DFT results

lanthanum-doped wurtzite GaN (16.7% of cation sites), (0001) film at +1% biaxial strain, one quasi-random Ga40La8N48 cell, uniform polarization reversal through the layered hexagonal structure by r2SCAN+rVV10 (remark: this method missed its lab check; real films switch at far lower fields) -> intrinsic Ec from the steepest slope of the path (forward) 36.0 MV/cm, Ec (intrinsic, max. path slope, backward) 36.8 MV/cm
amorphous Si3N4 with 4.3 F and 4.3 NH per nm², band of the N-H stretch of hydrogen-bonded NH bonded to two Si (one mode per cell), 1.2 nm² cell by rev-vdW-DF2 (remark: not checked against measurements; one small patch, and a learned potential made the glass) -> infrared intensity per cell for polarization perpendicular to the surface 11 km/mol